First-principles data

- Si vacancy near the interface of SiO2 on the polar faces of 4H-SiC (model 4), 3.8 Å into the 4H-SiC from interface 2, the C face, (000-1), of 4H-SiC against SiO2, at a site bonded to 4 C: TASK (remark: one site in one model; shallow levels aren't counted; the defect moves or rebonds away from this site) favoured charge state with the Fermi energy at the 4H-SiC VBM 2 e, defect charge state with the Fermi level at the conduction band edge of 4H-SiC -3 e
- pristine (101) facet of anatase TiO2, Cl atom (bonded to Ti of the surface) of reacted SiMe3Cl (split into C3H9Si (on O) and Cl (on Ti)), coverage 0.86 per nm²: r2SCAN ΔSCF on r2SCAN+rVV10 geometries (remark: not checked against measurements; other products may be lower) ΔBE(Cl 2p3/2) relative to gas-phase (CH3)3SiCl (Cl bonded to Si) -2.15 eV, initial-state part of the Cl 2p3/2 shift (relative to Cl bonded to Si in gaseous SiMe3Cl) -0.19 eV, final-state (screening) part of the Cl 2p3/2 shift (relative to Cl bonded to Si in gaseous SiMe3Cl) -1.96 eV
- cubic Y2O3, Pt-for-Y substitution (Pt_{Y}), on the 24d site with 6 O neighbours at a mean 2.28 Å: r2SCAN with HSE06 band edges (remark: a charge may not be stable) zero-phonon line energy E_ZPL for capture of an electron by the defect with charge 0 3.02 eV, relaxation energy for electron capture in charge state 0 1.36 eV, average phonon energy for electron capture in charge state 0 45 meV, classical energy barrier to non-radiative electron capture by the defect in charge state 0 0.51 eV, luminescence band width at room temperature for capture of an electron by the defect with charge 0 0.69 eV
- amorphous In-Ga-Zn oxide (In:Ga:Zn = 1:3:2), Zn atom (bonded to 4 O; 2.48 Å from the defect) at an O vacancy holding two H (charge +2; as one H on metal and a hydroxyl; the missing O was bonded to 2 Ga and 1 Zn; nearest metals Ga at 1.7 Å, Zn at 1.9 Å, Ga at 2.5 Å, Ga at 3.1 Å and In at 3.5 Å): HSE06 on r2SCAN geometries (remark: such values missed their lab check; a learned potential made the glass) QCC C_Q for Zn-67 -17.9 MHz